Simulation summary

Q: What does r2SCAN meta-GGA give for ZnNi4Sc (F-43m) (+1.5% equibiaxial strain in (001), other strain components zero)?
A: The average nearest-neighbour interatomic distance is 2.502 angstrom, the minimum first-shell distance around Zn is 2.775 angstrom and the first-shell Zn bond distance (max.) is 2.924 angstrom.

Q: What does DFT (PBEsol) give for AlBiCu2Se4 (I-42m)?
A: The E_form is -0.4 eV/atom.

Task: estimate the SevenNet-0 (machine-learned potential) result for V4N (Pm-3m).
Answer: softest optical mode frequency at q = 0 (negative if unstable) 102.8 cm^-1

Q: What does DFT (PBEsol) give for CoFe7 (R-3m) (remark: without LO-TO splitting)?
A: The highest-frequency Γ mode without LO–TO splitting is 303 cm^-1.

Task: estimate the OFR2 result for MoTi3Si4 (Pm) (-4.5% equibiaxial strain in (001), other strain components zero).
Answer: average DOS within approximately ±0.2 eV of the Fermi level 0.511 states/eV per atom

Q: What does EAM (force field) give for FePdNi6 (P-6m2)?
A: The softest optical mode frequency at q = 0 (negative if unstable) is 103.3 cm^-1.

Q: What does r2SCAN meta-GGA give for Al4In2Sb3As3 (P3m1) (at the lattice parameters of Ga2Al4Sb3As3)?
A: The calculated E_g^dir is 0.180 eV.

Q: What does HSE06 hybrid DFT give for Cu3Pt2Rh2 (C2/m)?
A: The volume per atom is 13 A^3/atom.

Task: estimate the DFT (PBEsol) result for AmBr3 (P63/m).
Answer: Voigt–Reuss–Hill shear modulus 16.33 GPa, Young's modulus (Voigt–Reuss–Hill average) 41.69 GPa, elastic tensor component C11 44.06 GPa, elastic tensor component C12 15.47 GPa, elastic tensor component C13 29.09 GPa and elastic tensor component C33 56.18 GPa

Task: estimate the PET-OMAD-S (machine-learned potential) result for Bi2WO6 (C2/m) (-2% biaxial strain in the (100) plane).
Answer: total energy per atom referenced to zero strain 9.093 meV atom⁻¹ and mean biaxial stress (tension positive) -5.351 GPa

Q: What does r2SCAN meta-GGA give for Ti2PdTe4 (C2/m)?
A: The volume per atom is 25 A^3/atom.

Q: What does r2SCAN meta-GGA give for CoNi4Ag3 (P4mm) (remark: doubtful: it includes the strain energy of another functional's geometry)?
A: The E_form is 0.2 eV/atom.